Simulation summary

When Ti4Al3 (space group P6/mmm) is calculated with HISS, the elastic constant C33 is 229.9 GPa, the elastic constant C44 is 112.2 GPa, the Poisson's ratio (Hill average) is 0.163, the longitudinal speed of sound in a polycrystal is 8.287 km/s, the transverse speed of sound in a polycrystal is 5.259 km/s and the elastic Debye temperature is 684.6 K.